Calculated properties

Within r2SCAN+U+rVV10, K2CaMnCl6 [R-3, #148] is found to have a formation energy of -2.22 eV/atom.
Within HSE, K2VBr2Cl4 [I4/m] is found to have a computed band gap of 2.09 eV.
Within r2SCAN+rVV10 shifted to the HSE06 gap, KC6O3NH2Cl2 [P-1] is found to have a refractive index at 589 nm (at 44° from a) of 1.54, a refractive index at 589 nm (at 12° from c) of 2.15 and a refractive index at 589 nm (at 35° from b) of 2.71.
Rh5PtGa4 [P4/mmm, #123] was studied in r²SCAN, where its interband ε2 (3 eV) equals 13 and its interband ε2 (5 eV) equals 5.2.
Within r2SCAN shifted to the HSE06 gap, Sr2H2Po [I4/mmm] is found to have a refractive index at 589 nm (across c) of 2.60 and a refractive index at 589 nm (along c) of 2.63.
Within r²SCAN, Zr6AuIn [Pm-3, #200] is found to have an interband ε2 (0.5 eV) of 70, an interband ε2 (0.75 eV) of 77, an interband ε2 (1 eV) of 55, an interband ε2 (1.25 eV) of 47, an interband ε2 (1.5 eV) of 44 and an interband ε2 (2 eV) of 21.
Sc3TaRh4 [P4/mmm, #123] was studied in r²SCAN, where its mean Bader basin volume (Sc) equals 10.2 Å³, its mean Bader basin volume (Ta) equals 13.8 Å³ and its mean Bader basin volume (Rh) equals 21.8 Å³.
BaTe [P63/mmc, #194] was studied in r2SCAN+rVV10, where its electron density of states mass equals 1.2 m_e, its effective density of conduction states at 300 K equals 3.5e+19 per cm³, its distance to the next conduction band equals 1.71 eV, its hole mass equals 0.39 m_e, its hole density of states mass equals 0.65 m_e and its effective density of valence states at 300 K equals 1.3e+19 per cm³.